amorphous oxide of In and Ga in the atomic ratio 1:2, O atom (bonded to 2 In and 2 Ga at 1.87 to 2.28 Å), sample 1, generated by quenching, no defect introduced by LAK on r2SCAN geometries (remark: such values missed their lab check; a learned potential made the glass) -> quadrupole coupling C_Q of ¹⁷O 2.40 MHz
am-InGaZnO4, O atom (bonded to 2 Ga and 1 Zn; to 1 In, 2 Ga and 1 Zn without the defect; 3.22 Å from the defect) at interstitial H (charge +1; as a hydroxyl; nearest metals In at 2.6 Å, In at 2.7 Å, Ga at 3.0 Å, Ga at 3.0 Å and Zn at 3.4 Å) by LAK on r2SCAN geometries (remark: such values missed their lab check; a learned potential made the glass) -> quadrupole coupling C_Q of ¹⁷O 3.51 MHz
amorphous indium gallium zinc oxide with an atomic ratio of In:Ga:Zn = 2:1:1, O atom (bonded to 1 In, 1 Ga and 1 Zn; 3.89 Å from the defect) at an O vacancy (charge 0; the missing O was bonded to 3 In and 1 Zn; nearest metals In at 1.8 Å, In at 2.0 Å, Zn at 2.1 Å, In at 2.6 Å and Ga at 3.3 Å) by HSE06 on r2SCAN geometries (remark: such values missed their lab check; a learned potential made the glass) -> quadrupole coupling C_Q of ¹⁷O 4.24 MHz
amorphous indium gallium zinc oxide with an atomic ratio of In:Ga:Zn = 1:3:2, O atom (neighbours Ga at 1.83 Å (which has 4 O), Zn at 1.92 Å (4 O), Zn at 1.92 Å (4 O); 3.5 Å from the defect) at an O vacancy (charge 0; the missing O was bonded to 2 In and 1 Ga; nearest metals Ga at 1.6 Å, In at 1.7 Å, In at 2.2 Å, Zn at 2.7 Å and Ga at 2.7 Å) by r2SCAN (remark: such values missed their lab check; a learned potential made the glass) -> quadrupole coupling C_Q of ¹⁷O 4.88 MHz, field-gradient asymmetry η 0.78